Calculated properties

Q: What does r²SCAN+rVV10 give for t-ZrO2:Ba (P42/nmc) with 6.25% Ba on the cation sublattice and 3.12% charge-compensating V_O on the O sublattice (cell and ions relaxed to zero stress, single Zr30Ba2O62 SQS cell) (remark: the tetragonal cell is distorted, and is tetragonal only on average)?
A: The mean Bader charge on Ba atoms is 1.55 e, the mean Bader charge on Zr atoms is 2.69 e and the mean Bader charge on O atoms is -1.35 e.

Task: estimate the r²SCAN+rVV10 result for t-HfO2:Ba (P42/nmc) with 6.25% Ba on the cation sublattice and 3.12% charge-compensating V_O on the O sublattice (cell and ions relaxed to zero stress, single Hf30Ba2O62 SQS cell) (remark: the tetragonal cell is distorted, and is tetragonal only on average).
Answer: mean Bader charge on Ba atoms 1.55 e, mean Bader charge on Hf atoms 2.73 e and mean Bader charge on O atoms -1.37 e

Q: What does r²SCAN+rVV10 give for t-HfO2:Ba (P42/nmc) with 6.25% Ba on the cation sublattice and 3.12% charge-compensating V_O on the O sublattice (in-plane lattice fixed to the polar phase's (001) plane at 0% biaxial strain, most stable orientation of this phase, one Hf30Ba2O62 special quasirandom structure) (remark: the tetragonal cell is distorted, and is tetragonal only on average)?
A: The mean Bader charge on Ba atoms is 1.54 e, the mean Bader charge on Hf atoms is 2.72 e and the mean Bader charge on O atoms is -1.37 e.

Task: estimate the r²SCAN+rVV10 result for polar orthorhombic (Pca21) ZrO2 with Ba on 3.12% of the cation sites and compensating vacancies on 1.56% of the O sites ((111) film at -3% biaxial strain, one quasi-random Zr31BaO63 cell).
Answer: mean Bader charge on Ba atoms 1.52 e, mean Bader charge on Zr atoms 2.68 e and mean Bader charge on O atoms -1.34 e

Task: estimate the r²SCAN+rVV10 result for t-Hf0.5Zr0.5O2:Ba (P42/nmc) with 6.25% Ba on the cation sublattice and 3.12% charge-compensating V_O on the O sublattice (in-plane lattice fixed to the polar phase's (001) plane at +2% biaxial strain, most stable orientation of this phase, one Hf15Zr15Ba2O62 special quasirandom structure) (remark: the tetragonal cell is distorted, and is tetragonal only on average).
Answer: mean Bader charge on Ba atoms 1.55 e, mean Bader charge on Hf atoms 2.72 e, mean Bader charge on Zr atoms 2.68 e and mean Bader charge on O atoms -1.36 e

Task: estimate the r²SCAN+rVV10 result for HfO2 (Pbcn, SG 60) with barium at 3.12% of cation sites, charge neutrality being kept by oxygen vacancies at 1.56% of oxygen sites (in-plane lattice fixed to the polar phase's (001) plane at +1% biaxial strain, most stable orientation of this phase, one Hf31BaO63 special quasirandom structure).
Answer: mean Bader charge on Ba atoms 1.56 e, mean Bader charge on Hf atoms 2.74 e and mean Bader charge on O atoms -1.37 e

Q: What does r²SCAN+rVV10 give for Hf0.5Zr0.5O2:Ba (Pca2₁, 6.25% cation-site substitution, 3.12% of O sites vacant for charge balance) (cell and ions relaxed to zero stress, single Hf15Zr15Ba2O62 SQS cell)?
A: The mean Bader charge on Ba atoms is 1.53 e, the mean Bader charge on Hf atoms is 2.72 e, the mean Bader charge on Zr atoms is 2.67 e and the mean Bader charge on O atoms is -1.35 e.

Q: What does r²SCAN+rVV10 give for monoclinic (P21/c) HfO2 with Ba on 6.25% of the cation sites and Mo on 6.25% of the cation sites (stress-free, one quasi-random Hf28Ba2Mo2O64 cell)?
A: The mean Bader charge on Ba atoms is 1.55 e, the mean Bader charge on Hf atoms is 2.72 e, the mean Bader charge on Mo atoms is 2.88 e and the mean Bader charge on O atoms is -1.33 e.